Simulation summary

With DFT (r2SCAN), we obtain for Al4CuRh2 (Cmmm) an electron-phonon coupling parameter of 0.633 and an electronic MFP λ_e (T = 300 K) of 6.640 nm.
With DFT (PBEsol), we obtain for Al2Ti3Zn (Cmmm) an average DOS within approximately ±0.2 eV of the Fermi level of 0.917 states/eV per atom, a Voigt–Reuss–Hill shear modulus of 59.17 GPa, a Young's modulus (Voigt–Reuss–Hill average) of 152.5 GPa, a directionally averaged bare plasma frequency of 4.271 eV, an orientationally averaged ρλ figure of merit of 9.898 10⁻¹⁶ Ω m² and a Poisson's ratio (Hill) of 0.289.